DFT results

Calculations on Rb2VSe3 (111) (Fmmm, No. 69) with the study of adsorption in HSE06+D4 (starting from r²SCAN+rVV10's structures) yield a hydrogen adsorption energy E_ads at the HSE06-D4 level of 0.00 eV.
Calculations on AuHf8C4SeBr7 (0001) (P3m1, No. 156) with the study of adsorption in HSE06+D4 (starting from r²SCAN's structures) yield a hydrogen adsorption energy E_ads at the HSE06-D4 level of -1.08 eV, an energy of adsorption of OH from the D4-corrected HSE06 hybrid functional of -0.16 eV and a ΔΔE_ads(H − OH) with the D4-corrected HSE06 hybrid functional of -0.92 eV.
With the study of adsorption in HSE06+D4 (starting from r²SCAN+rVV10's structures), we obtain for the (10-11) surface of Zr6SiBr12 (R-3) a hydrogen adsorption energy E_ads at the HSE06-D4 level of -0.61 eV.
Calculations on HfNbBC (111) (Cmcm, No. 63) with the study of adsorption in HSE06+D4 (starting from r²SCAN's structures) yield a hydrogen adsorption energy E_ads at the HSE06-D4 level of -0.76 eV.
With the study of adsorption in HSE06+D4 (starting from r²SCAN's structures), we obtain for the (001) surface of NiCuH (P4/mmm) a hydrogen adsorption energy E_ads at the HSE06-D4 level of -0.41 eV.
Calculations on AgAlSiTe4 (100) (I-4, No. 82) (slab: large) with the study of adsorption in HSE06+D4 (starting from r²SCAN+rVV10's structures) (remark: at this coverage) yield a hydrogen adsorption energy E_ads at the HSE06-D4 level of 0.06 eV.
Calculations on TaRu4Al4 (010) (Cmmm, No. 65) with the study of adsorption in HSE06+D4 (starting from r²SCAN's structures) yield a hydrogen adsorption energy E_ads at the HSE06-D4 level of -0.23 eV, an energy of adsorption of CO from the D4-corrected HSE06 hybrid functional of -0.75 eV and a ΔΔE_ads(H − CO) with the D4-corrected HSE06 hybrid functional of 0.52 eV.
With the study of adsorption in HSE06+D4 (starting from r²SCAN's structures), we obtain for the (100) surface of MgMo9Zn7Al18Ge (P1) (remark: on one of two sides that nearly tie) a hydrogen adsorption energy E_ads at the HSE06-D4 level of -0.78 eV and a HSE06+D4 adsorption energy difference (H minus N) of 0.57 eV.
With the study of adsorption in HSE06+D4 (starting from r²SCAN's structures), we obtain for the (110) surface of NaBiSiO5 (P-1) a hydrogen adsorption energy E_ads at the HSE06-D4 level of -2.93 eV.
Calculations on SiC (100) (I4cm, No. 108) (slab: large) with the study of adsorption in HSE06+D4 (starting from r²SCAN's structures) yield a hydrogen adsorption energy E_ads at the HSE06-D4 level of 0.08 eV.
With the study of adsorption in HSE06+D4 (starting from r²SCAN's structures), we obtain for TaGe (001) (P4/nmm, No. 129) a hydrogen adsorption energy E_ads at the HSE06-D4 level of 0.02 eV, a chlorine adsorption energy E_ads at the HSE06-D4 level of -0.45 eV and a HSE06+D4 adsorption energy difference (H minus Cl) of 0.47 eV.
Calculations on W5ReSi12 (001) (Cmme, No. 67) with the study of adsorption in HSE06+D4 (starting from r²SCAN's structures) yield a hydrogen adsorption energy E_ads at the HSE06-D4 level of -0.84 eV, a chlorine adsorption energy E_ads at the HSE06-D4 level of -1.02 eV and a HSE06+D4 adsorption energy difference (H minus Cl) of 0.18 eV.
With the study of adsorption in HSE06+D4 (starting from r²SCAN's structures), we obtain for the (01-18) surface of Sc3AlN4 (R-3m) (slab: large) (remark: at this coverage) a hydrogen adsorption energy E_ads at the HSE06-D4 level of -0.01 eV.
With the study of adsorption in HSE06+D4 (starting from r²SCAN+rVV10's structures), we obtain for Co2Sn3Te3 (10-11) (R-3, No. 148) a hydrogen adsorption energy E_ads at the HSE06-D4 level of -0.23 eV.
With the study of adsorption in HSE06+D4 (starting from r²SCAN's structures), we obtain for the (010) surface of Sr2Bi3O6 (Imm2) (slab: large) a hydrogen adsorption energy E_ads at the HSE06-D4 level of -0.64 eV.
With the study of adsorption in HSE06+D4 (starting from r²SCAN+rVV10's structures), we obtain for RbFeSe2 (010) (C2/c, No. 15) (slab: large) a hydrogen adsorption energy E_ads at the HSE06-D4 level of 0.32 eV.
Calculations on MgCd3O4 (010) (Pmn21, No. 31) (slab: large) with the study of adsorption in HSE06+D4 (starting from r²SCAN's structures) (remark: at this coverage) yield a hydrogen adsorption energy E_ads at the HSE06-D4 level of -0.68 eV.
With the study of adsorption in HSE06+D4 (starting from r²SCAN's structures), we obtain for W3Al2Si4 (001) (C2, No. 5) a hydrogen adsorption energy E_ads at the HSE06-D4 level of -0.76 eV, a nitrogen adsorption energy E_ads at the HSE06-D4 level of -1.56 eV and a HSE06+D4 adsorption energy difference (H minus N) of 0.80 eV.
With the study of adsorption in HSE06+D4 (starting from r²SCAN's structures), we obtain for the (10-10) surface of wurtzite GaN (P63mc) a hydrogen adsorption energy E_ads at the HSE06-D4 level of -0.67 eV.
Calculations on Hf2WC3 (10-10) (P63/mmc, No. 194) with the study of adsorption in HSE06+D4 (starting from r²SCAN's structures) yield a hydrogen adsorption energy E_ads at the HSE06-D4 level of -1.05 eV, a nitrogen adsorption energy E_ads at the HSE06-D4 level of -1.37 eV and a HSE06+D4 adsorption energy difference (H minus N) of 0.32 eV.
With the study of adsorption in HSE06+D4 (starting from r²SCAN's structures), we obtain for Na2Mg3W5N10 (0001) (R3m, No. 160) (remark: on one of two sides that nearly tie) a hydrogen adsorption energy E_ads at the HSE06-D4 level of -1.71 eV and a HSE06+D4 adsorption energy difference (H minus Cl) of -0.18 eV.
With the study of adsorption in HSE06+D4 (starting from r²SCAN's structures), we obtain for zinc-blende BP (110) (slab: large) a hydrogen adsorption energy E_ads at the HSE06-D4 level of -0.33 eV.
With the study of adsorption in HSE06+D4 (starting from r²SCAN's structures), we obtain for Mg2NiZn3 (10-11) (R-3m, No. 166) a hydrogen adsorption energy E_ads at the HSE06-D4 level of -0.38 eV.
Calculations on Ni2Cu4Zn5Ga2 (0001) (R-3m, No. 166) with the study of adsorption in HSE06+D4 (starting from r²SCAN's structures) yield a hydrogen adsorption energy E_ads at the HSE06-D4 level of -0.43 eV, an energy of adsorption of CO from the D4-corrected HSE06 hybrid functional of -1.49 eV and a ΔΔE_ads(H − CO) with the D4-corrected HSE06 hybrid functional of 1.07 eV.
With the study of adsorption in HSE06+D4 (starting from r²SCAN's structures), we obtain for the (110) surface of chalcopyrite ZnSiP2 (I-42d) (slab: large) a hydrogen adsorption energy E_ads at the HSE06-D4 level of -0.12 eV.
Calculations on ScNiC2 (110) (P4/nmm, No. 129) with the study of adsorption in HSE06+D4 (starting from r²SCAN's structures) yield a hydrogen adsorption energy E_ads at the HSE06-D4 level of -0.83 eV, an energy of adsorption of CO from the D4-corrected HSE06 hybrid functional of -2.04 eV and a ΔΔE_ads(H − CO) with the D4-corrected HSE06 hybrid functional of 1.20 eV.
With the study of adsorption in HSE06+D4 (starting from r²SCAN's structures), we obtain for NbN (001) (P4/nmm, No. 129) a hydrogen adsorption energy E_ads at the HSE06-D4 level of -0.17 eV.
With the study of adsorption in HSE06+D4 (starting from r²SCAN's structures), we obtain for NaZr2TaC2S2 (0001) (R-3m, No. 166) a hydrogen adsorption energy E_ads at the HSE06-D4 level of 0.43 eV.
Calculations on Ti3TaRu3Cu2 (110) (I4mm, No. 107) with the study of adsorption in HSE06+D4 (starting from r²SCAN's structures) yield a hydrogen adsorption energy E_ads at the HSE06-D4 level of -1.30 eV, an energy of adsorption of CO from the D4-corrected HSE06 hybrid functional of -2.35 eV and a ΔΔE_ads(H − CO) with the D4-corrected HSE06 hybrid functional of 1.06 eV.
Calculations on Y4MnS7 (31-1) (Cm, No. 8) with the study of adsorption in HSE06+D4 (starting from r²SCAN's structures) (remark: on one of two sides that nearly tie) yield a hydrogen adsorption energy E_ads at the HSE06-D4 level of 1.10 eV.
With the study of adsorption in HSE06+D4 (starting from r²SCAN's structures), we obtain for the (021) surface of Cu3AsSeS3 (Cm) a hydrogen adsorption energy E_ads at the HSE06-D4 level of -1.26 eV, an energy of adsorption of CH3 from the D4-corrected HSE06 hybrid functional of -0.64 eV and a ΔΔE_ads(H − CH3) with the D4-corrected HSE06 hybrid functional of -0.62 eV.
With the study of adsorption in HSE06+D4 (starting from r²SCAN's structures), we obtain for the (001) surface of TaWAu (P4/mmm) a hydrogen adsorption energy E_ads at the HSE06-D4 level of -0.30 eV.